1. AlSiS [R3̄m, no. 166]: a calculation of effective masses (r2SCAN on HSE06+D3's structure, without spin-orbit coupling) mean hole mass 0.45 mₑ, density-of-states mass of the electrons 1.84 mₑ, electron mass in the lightest direction 0.54 mₑ, electron mass in the heaviest direction 0.68 mₑ, electrons' distance to the next band at their edge 0.43 eV, density-of-states mass of the holes 1.78 mₑ
2. KTlSe [P4/nmm, no. 129]: a calculation of effective masses (r2SCAN on HSE06's structure, without spin-orbit coupling) mean hole mass 0.83 mₑ, density-of-states mass of the electrons 1.04 mₑ, electron mass in the lightest direction 0.41 mₑ, electron mass in the heaviest direction 0.42 mₑ, electrons' distance to the next band at their edge 0.17 eV, density-of-states mass of the holes 2.06 mₑ
3. PbMoO₄ [Cmcm, no. 63]: r2SCAN, averaged at 300 K mean hole mass 1.52 mₑ
4. In₃P₂SBr [Pmn2₁, no. 31]: r2SCAN+rVV10, averaged at 300 K mean hole mass 0.38 mₑ
5. CrSeBr [I41md]: r2SCAN+rVV10, averaged at 300 K mean hole mass 3.82 mₑ
6. CaSnP2 [I-42d]: r2SCAN, averaged at 300 K mean hole mass 0.59 mₑ
7. In₂Te₂S [Cc, no. 9]: r2SCAN+rVV10, averaged at 300 K mean hole mass 0.69 mₑ
8. Cs2CuSbCl6 [Fm-3m]: r2SCAN, averaged at 300 K mean hole mass 0.551 mₑ
9. PbCN₂ [C2/m, no. 12]: r2SCAN, averaged at 300 K mean hole mass 0.88 mₑ
10. Tl2CdBr8 [P-3]: r2SCAN, averaged at 300 K mean hole mass 8.40 mₑ
11. Li₃CdZn₂Sb₃ [Imm2, no. 44]: r2SCAN, averaged at 300 K mean hole mass 0.27 mₑ
12. PdSiS₃ [Pmma, no. 51]: a calculation of effective masses (r2SCAN on HSE06+D3's structure, without spin-orbit coupling) mean hole mass 1.23 mₑ, density-of-states mass of the electrons 0.71 mₑ, electron mass in the lightest direction 0.32 mₑ, electron mass in the heaviest direction 0.83 mₑ, electrons' distance to the next band at their edge 0.91 eV, density-of-states mass of the holes 2.32 mₑ
13. Cr2S3 [R-3c]: r2SCAN+rVV10, averaged at 300 K mean hole mass 0.92 mₑ
14. CdCN2 [I-4m2]: r2SCAN, averaged at 300 K mean hole mass 1.01 mₑ
15. K₂AgAsBr₆ [Fm3̄m, no. 225]: r2SCAN+rVV10, averaged at 300 K mean hole mass 0.34 mₑ
16. MgGeO₃ [Ibca, no. 73]: r2SCAN, averaged at 300 K mean hole mass 7.92 mₑ
17. BiIBr₂ [C2/m, no. 12]: r2SCAN+D4, averaged at 300 K mean hole mass 1.36 mₑ
18. BaSrSeS [R3m, no. 160]: a calculation of effective masses (r2SCAN on HSE06's structure, without spin-orbit coupling) mean hole mass 0.98 mₑ, density-of-states mass of the electrons 1.05 mₑ, electron mass in the lightest direction 0.43 mₑ, electron mass in the heaviest direction 0.44 mₑ, electrons' distance to the next band at their edge 3.08 eV, density-of-states mass of the holes 1.80 mₑ
19. 2H-LiTaS2 [P63/mmc]: r2SCAN, averaged at 300 K mean hole mass 0.57 mₑ
20. Ge₂Te₃I₄ [R3̄m, no. 166]: r2SCAN+D4, averaged at 300 K mean hole mass 0.88 mₑ
21. Mg₂In₃Sb₄Cl [I4̄m2, no. 119]: a calculation of effective masses (r2SCAN on HSE06's structure, without spin-orbit coupling) mean hole mass 1.02 mₑ, density-of-states mass of the electrons 0.04 mₑ, electron mass in the lightest direction 0.05 mₑ, electron mass in the heaviest direction 0.05 mₑ, electrons' distance to the next band at their edge 1.34 eV, density-of-states mass of the holes 2.49 mₑ
22. NaGeTaO₅ [C2/c, no. 15]: a calculation of effective masses (r2SCAN on HSE06's structure, without spin-orbit coupling) mean hole mass 5.35 mₑ, density-of-states mass of the electrons 0.81 mₑ, electron mass in the lightest direction 0.59 mₑ, electron mass in the heaviest direction 1.19 mₑ, electrons' distance to the next band at their edge 0.55 eV, density-of-states mass of the holes 9.79 mₑ
23. Li₂PO₂N [Cmc2₁, no. 36]: a calculation of effective masses (r2SCAN on HSE06's structure, without spin-orbit coupling) mean hole mass 11.13 mₑ, density-of-states mass of the electrons 0.59 mₑ, electron mass in the lightest direction 0.57 mₑ, electron mass in the heaviest direction 0.64 mₑ, electrons' distance to the next band at their edge 1.11 eV, density-of-states mass of the holes 15.14 mₑ
24. B₄SeS₃ [P3m1, no. 156]: r2SCAN, averaged at 300 K mean hole mass 0.75 mₑ
25. BaPtV₂O₈ [C2/m, no. 12]: r2SCAN, averaged at 300 K mean hole mass 2.45 mₑ
26. In₂S₃ [P3̄m1, no. 164]: r2SCAN, averaged at 300 K mean hole mass 2.55 mₑ
27. SbPO₄ [P2₁/m, no. 11]: r2SCAN, averaged at 300 K mean hole mass 1.04 mₑ
28. double perovskite Ba₂ZnMoO₆: a calculation of effective masses (r2SCAN on HSE06's structure, without spin-orbit coupling) mean hole mass 1.03 mₑ, density-of-states mass of the electrons 3.38 mₑ, electron mass in the lightest direction 1.59 mₑ, electron mass in the heaviest direction 1.59 mₑ, electrons' distance to the next band at their edge 0.90 eV, density-of-states mass of the holes 9.64 mₑ
29. SrCuScTe₃ [Cmcm, no. 63]: r2SCAN+rVV10, averaged at 300 K mean hole mass 0.38 mₑ
30. CaCuAs [P6₃/mmc, no. 194]: a calculation of effective masses (r2SCAN on HSE06's structure, without spin-orbit coupling) mean hole mass 0.19 mₑ, density-of-states mass of the electrons 2.80 mₑ, electron mass in the lightest direction 0.61 mₑ, electron mass in the heaviest direction 0.90 mₑ, electrons' distance to the next band at their edge 0.16 eV, density-of-states mass of the holes 0.37 mₑ
31. Ca₅Ge₅H₂Br₁₄ [P3m1, no. 156]: r2SCAN, averaged at 300 K mean hole mass 0.66 mₑ
32. Mg4As2S [Fd-3m]: r2SCAN+rVV10, averaged at 300 K mean hole mass 0.85 mₑ